Computed values

Within DFT-LDA, the point defect Pd_i (q = 0) in orthorhombic NaPdPS4 [No. 69] (28-atom cell, μi = μi(pure element)) (remark: doubtful: it includes the strain energy of another functional's geometry) is found to have a formation energy of 0.97 eV.

Within DFT (PBEsol), the point defect V_Y (q = 0) in rhombohedral SrMg9Y2 [No. 166] (48-atom cell, μi = μi(pure element)) is found to have a formation energy of 1.90 eV.

Within HSE06 hybrid DFT, a neutral Zn-on-Sc antisite in ScZrZn2 [Fm-3m] (32-atom cell, from the pure elements) (remark: doubtful: it includes the strain energy of another functional's geometry) is found to have a formation energy of 0.78 eV.

Within MACE-MPA-0 (machine-learned potential), the point defect N_i (q = 0) in tetragonal Mg8In [No. 139] (Mg-rich environment, 27 atoms per supercell) is found to have a formation energy of -1.34 eV.

A neutral Ti vacancy (site 1 of 3) in Zr3Ta2Ti3Si8 [Pm] (32-atom cell, from the pure elements) was studied in DFT (PBEsol), where its formation energy equals 2.70 eV.

The point defect V_Pd (q = 0) (10-fold site) in trigonal Pd6Sn2P [No. 157] (27-atom cell, μi = μi(pure element)) was studied in DFT (PBEsol), where its formation energy equals 1.22 eV.

Within HSE06+D3(BJ), a neutral Ga vacancy (site 1 of 4) in In4Ga4SeTe7 [Pm] (32-atom cell, from the pure elements) (remark: doubtful: it includes the strain energy of another functional's geometry) is found to have a formation energy of 2.22 eV.

A neutral Ga-on-Mg antisite in MgPd2Ga [Fm-3m] (32-atom cell, from the pure elements) was studied in DFT (PBEsol), where its formation energy equals 0.22 eV.

Within optB88-vdW, the point defect V_Y (q = 0) in tetragonal Y4ZrN5 [No. 87] (30-atom cell, μi = μi(pure element)) (remark: doubtful: it includes the strain energy of another functional's geometry) is found to have a formation energy of 5.13 eV.

Within DFT-LDA, the point defect As_P (q = 0) (site 2 of 6) in monoclinic In2Ga2P3As [No. 6] (32-atom cell, μi = μi(pure element)) (remark: doubtful: it includes the strain energy of another functional's geometry) is found to have a formation energy of 0.01 eV.

The point defect V_Sn (q = 0) in cubic Ba4CaSn3O12 [No. 229] (40-atom cell, μi = μi(pure element)) was studied in PET-OMat-S (machine-learned potential) (remark: doubtful), where its formation energy equals 10.44 eV.

Within DFT (PBEsol), the point defect V_Ni (q = 0) in tetragonal PdNi2Si2 [No. 127] (30-atom cell, μi = μi(pure element)) is found to have a formation energy of 1.18 eV.